First-principles data

Re2MoS5Te (space group P3m1)
functional: HSE06+D3(BJ)
calculated band-gap energy: 0.00 eV

Al3BP3Sb (space group P3m1), 4 GPa
functional: HSE06 hybrid DFT
calculated band-gap energy: 0.00 eV

Ga2BN2P (space group Imm2), +2% uniaxial strain along [001]
functional: N12
calculated band-gap energy: 1.26 eV

high-temperature tetragonal NbPO5
functional: DD-r²SCANH
calculated band-gap energy: 6.10 eV

In2Si2S3O3 (space group P1), -2% uniaxial strain along [001]
functional: HSE06 hybrid DFT
calculated band-gap energy: 2.61 eV

Rb2NaIrF6 (space group Fm-3m)
functional: HSE06 hybrid DFT
calculated band-gap energy: 4.51 eV

CaCdSe2 (space group R-3m), on the lattice of CaMgSe2
functional: PBEsol+D3(BJ)
calculated band-gap energy: 1.86 eV

La2RuAlO6 (space group R-3)
functional: DFT-LDA
calculated band-gap energy: 0.00 eV

Zr3Ag3Cu2 (space group P-62m)
functional: HSE06 hybrid DFT
calculated band-gap energy: 0.00 eV

KNaCaSn (space group F-43m)
functional: TASK
calculated band-gap energy: 1.88 eV

Lu2In2S (space group R-3m), at the lattice parameters of Sc2In2S
functional: HSE06 hybrid DFT
calculated band-gap energy: 0.00 eV

MgAuGa (space group F-43m)
functional: HISS
calculated band-gap energy: 0.00 eV

Cd2SiTe4 (space group I-42m), at the lattice parameters of Mg2SiTe4
functional: revM11
calculated band-gap energy: 6.35 eV

zinc-blende InSb (space group F-43m), +2% uniaxial strain along [110], other dimensions held
functional: HISS
calculated band-gap energy: 0.56 eV
experimental value: unstrained InSb (ZnS type, F-43m): band gap 0.17 eV (298 K)

MgCd2O3 (space group P3m1)
functional: r²SCAN0
calculated band-gap energy: 2.53 eV

Mg4SSeTe2 (space group Cm)
functional: HSEsol
calculated band-gap energy: 2.41 eV

WPt5 (space group P4/mmm)
functional: HISS
calculated band-gap energy: 0.00 eV

SrZn2SnSi (space group I4mm), at the lattice parameters of SrZn2GaSi
functional: OFR2
calculated band-gap energy: 0.00 eV

Zn4S3Se (space group Pmn21)
functional: TASK
calculated band-gap energy: 3.72 eV

BaCu2HfTe4 (space group I222)
functional: SCAN
calculated band-gap energy: 1.30 eV

Al3BN4 (space group P-43m), 4.5 GPa
functional: RS-DDH
calculated band-gap energy: 5.17 eV

SnCd4SeTe4 (space group R3m)
functional: PBEsol+D3(BJ)
calculated band-gap energy: 0.39 eV

Mo4Cu3Pt (space group Fmm2), at the lattice parameters of Mo4Ir3Pt
functional: LAK
calculated band-gap energy: 0.00 eV

ZrCoZnIn (space group F-43m)
functional: r²SCAN+rVV10
remark: doubtful: the gap is so narrow that the bands may be crossed or inverted
calculated band-gap energy: 0.03 eV

TlGeI3 (space group R-3), at the lattice parameters of TlSnI3
functional: HSE06 hybrid DFT
calculated band-gap energy: 3.37 eV

TiNi2Al (space group P4/mmm)
functional: DFT (PBEsol)
calculated band-gap energy: 0.00 eV
experimental value: TiNi2Al (Heusler, Fm-3m): band gap 0 eV (a metal, no gap)

SrPb5Te6 (space group C2/m), at the lattice parameters of SrCa5Te6
functional: B1WC
calculated band-gap energy: 1.54 eV

Ir2CuPtAl4 (space group C222)
functional: r²SCAN+SOC
calculated band-gap energy: 0.00 eV

Mg3BN3 (space group P63/m)
functional: rev-vdW-DF2
calculated band-gap energy: 2.15 eV

ZnS (space group P6222)
functional: HSE06+D3(BJ)
calculated band-gap energy: 2.91 eV
experimental value: ZnS (sphalerite, F-43m): band gap 3.6 eV

ZnBiCl (space group Cmcm)
functional: r²SCAN+D3(BJ)
remark: doubtful: the gap is so narrow that the bands may be crossed or inverted
calculated band-gap energy: 0.14 eV

chalcopyrite CuAlSe2
functional: HSE06 hybrid DFT
calculated band-gap energy: 2.30 eV
experimental value: band gap 2.67 eV (chalcopyrite)